DFT results

We ran DFT-r2SCAN on near-interface oxygen vacancy in a-HfO₂/a-In₂O₃ (interface 1, depth 1.3 Å into a-In₂O₃, CN(Hf) = 1, CN(In) = 3) (remark: one site in one model; shallow levels aren't counted; a nearby site is lower; a lower state of another sort isn't counted; a lower structure may be missing) and found that its Fermi-level-independent charge state in the band gap of amorphous In₂O₃ is 2 e.